O_i near the SiO2/Si0.5Ge0.5(001) interface, Si0.5Ge0.5 coherently strained to Si (0.3 Å into the amorphous SiO2 from interface 1, bonded to 2 Si at charge 0, bonded to 2 Si at charge -2) was studied in HISS (remark: one site in one model; one charge is only metastable; its rebonding leaves an atom further out short of a bond; the same calculation in HSE06 missed its lab check), where its transition level above valence band of Si0.5Ge0.5 (0/-1) equals 3.73 eV and its transition level above valence band of Si0.5Ge0.5 (0/-2) equals 2.35 eV.
N on Ge's site near the interface of pseudomorphic Si0.5Ge0.5 on Si(001) (3.1 Å into the Si0.5Ge0.5 from interface 1) was studied in TASK (remark: one site in one model; the same calculation in HSE06 missed its lab check), where its transition level above valence band of Si0.5Ge0.5 (0/-1) equals 0.26 eV.